First-principles data

- polar orthorhombic (Pca21) ZrO2 with Ca on 3.12% of the cation sites and compensating vacancies on 1.56% of the O sites, stress-free, one quasi-random Zr31CaO63 cell, uniform polarization reversal with the polar and spacer layers swapping roles: r2SCAN+rVV10 (remark: not checked against measurements) ferroelectric switching barrier 40.4 meV per formula unit, ΔE(reversed − initial), same dopant site occupancy 18.3 meV per formula unit, Ps = ΔP/2 along the c axis 49.0 μC/cm²
- vacancy-compensated Sr-doped Pca2₁ ZrO2, Sr on 3.12% of cation sites and vacancies on 1.56% of O sites, (111) thin film, +3% epitaxial strain, one Zr31SrO63 SQS supercell, lowest unconstrained path found for ferroelectric switching of 32 f.u.: HSE06 on r2SCAN+rVV10 geometries (remark: not checked against measurements) ferroelectric switching barrier 8.5 meV per formula unit
- polar orthorhombic (Pca21) Hf0.5Zr0.5O2 with Gd on 3.12% of the cation sites and F on 1.56% of the anion sites, stress-free, one quasi-random Zr16Hf15GdO63F cell, lowest unconstrained path found for polarization reversal in 32 formula units: PBEsol (remark: not checked against measurements) ferroelectric switching barrier 54.1 meV per formula unit
- wurtzite GaN in which Mg replaces 4.17% of the cations and O replaces 4.17% of the anions, zero stress, single Ga46Mg2N46O2 SQS, lowest-energy unconstrained switching path found, 48 f.u. reversed: LDA (remark: not checked against measurements) ferroelectric switching barrier 114.0 meV per formula unit